Li3Bi in P63/mmc, hexagonal by rev-vdW-DF2 → calculated smallest direct gap 0.941 eV
Al4NSb3 in I-42m, tetragonal by r2SCAN-L → calculated smallest direct gap 0.604 eV
W3MoS4O4 in Pm, monoclinic, -1% strain applied along the [100] axis by HISS → calculated smallest direct gap 1.958 eV
Tl2ThSnS4 in P2/m, monoclinic by HSE06 → calculated smallest direct gap 1.817 eV
MgCdZnO3 in P-3m1, trigonal, uniaxial ε_[0001] = -3%, ε⊥ = 0 by HSE06 → calculated smallest direct gap 2.897 eV
Hf2SnPtS8 in C2/m, monoclinic by LC-ωPBE → calculated smallest direct gap 6.106 eV
MgCdSTe in R3m, rhombohedral by LDA+SOC → calculated smallest direct gap 0.401 eV
Cs2Ga2As2O in C2/m by PBE0 → calculated smallest direct gap 2.460 eV, shear modulus (Hill average) 19.60 GPa, Young's modulus (Hill average) 47.86 GPa, Poisson's ratio (Hill average) 0.221, longitudinal speed of sound in a polycrystal 3.293 km/s, transverse speed of sound in a polycrystal 1.971 km/s
Li2AgBiBr6 in R3, rhombohedral by DD-RSH-CAM+SOC (remark: doubtful: the step to a band edge, which was taken from another method's bands, may not hold here) → calculated smallest direct gap 3.630 eV
MgIn2Te4 in P-42m, tetragonal by HSE06 → calculated smallest direct gap 1.606 eV, hole mass (harmonic mean over directions) 0.352 m_e
Li2In2TeSe3 in C2, monoclinic by HSE06 → calculated smallest direct gap 2.383 eV
C2FNO in P-1, triclinic by r2SCAN+D3(BJ) → calculated smallest direct gap 4.570 eV
OsGa3 in P42/mnm by HISS → calculated smallest direct gap 1.674 eV
Mg5ZnS2Te4 in P3m1, trigonal, +2.4% (0001) biaxial strain by PBEsol → calculated smallest direct gap 1.641 eV
MgZn2As2 in P-3m1, trigonal by evGW0@r2SCAN → calculated smallest direct gap 1.611 eV
CaO in P63/mmc by HSE06 → calculated smallest direct gap 5.139 eV [expt.: CaO (phase not stated): smallest direct gap = 6.88 eV (2 K, at X)]
BaO4 in P2/m, monoclinic by HSE06+D3(BJ) (remark: doubtful) → calculated smallest direct gap 1.584 eV
Cd3AsBr2Cl in Pm, monoclinic, constrained to the Cd3SbBr2Cl lattice by sX-LDA → calculated smallest direct gap 1.283 eV
RbKLi2S2 in P4mm, tetragonal by r2SCAN+D3(BJ) → calculated smallest direct gap 3.554 eV
KAu2PSe4 in I222, orthorhombic, pressurized to 1.5 GPa by GW (G0W0 from r2SCAN) → calculated smallest direct gap 1.830 eV
Sr2Lu2Cu2Se3S3 in Cm, monoclinic by HLE17 → calculated smallest direct gap 2.314 eV
CsLiZnTe2 in I-4m2, tetragonal by HISS+SOC → calculated smallest direct gap 2.405 eV
PbCd2Se3 in Imm2 by HSE06 → calculated smallest direct gap 2.389 eV
kesterite-type Cu2ZnSnS4 by HSE06 → calculated smallest direct gap 1.310 eV